{"compound": "CsKO", "space_group": "No. 12", "system": "neutral point defect K_i, vs. pure elements, 36 atoms/cell", "method": "r2SCAN meta-GGA", "defect formation enthalpy ΔHf [eV]": 0.27}
{"compound": "Mo3S3I", "space_group": "No. 148", "system": "neutral point defect S_i, vs. pure elements, 28 atoms/cell", "method": "r2SCAN meta-GGA", "defect formation enthalpy ΔHf [eV]": 2.05}
{"compound": "Ge7C", "space_group": "No. 44", "system": "neutral point defect Va_Ge (site 5 of 7), 32-atom cell, C-rich growth conditions", "method": "PET-MAD-S 1.6 (machine-learned potential)", "defect formation enthalpy ΔHf [eV]": 2.55}
{"compound": "Sc2Ni5Cu5", "space_group": "No. 47", "system": "neutral point defect Sc_i, vs. pure elements, 24 atoms/cell", "method": "r2SCAN+rVV10", "defect formation enthalpy ΔHf [eV]": 0.81}